We ran SevenNet-0 (machine-learned potential) on TaRuPt4 in F-43m and found that its lowest Γ-point phonon frequency excluding acoustic modes (imaginary reported as negative) is -108.9 1/cm.